DFT results

Formula, Space group, Method, "Volume by a learned potential, on a structure that it relaxed and DFT didn't [Å³ per atom]", "Formation energy by a learned potential, on a structure that it relaxed and DFT didn't [eV per atom]", "Energy above rivals by a learned potential, on a structure that it relaxed and DFT didn't [meV per atom]"
tantalum osmium copper selenide Ta16Os6CuSe4, No. 21, "a learned potential, on a structure that the potential relaxed and DFT didn't", 17.48, -0.308, 161